| Formula | Space group | Method | Result |
|---|---|---|---|
| AgFe2Cl8 | C2/m | r²SCAN+U+rVV10 | separation of the two highest valence bands in the VBM spin channel 0.05 eV |
| orthorhombic In7Mg5Ba | Imm2, No. 44 | r²SCAN | spectral extent of optical hyperbolicity 0.00 eV; average interband dielectric loss factor ε″ over the 800–2500 nm band 68 |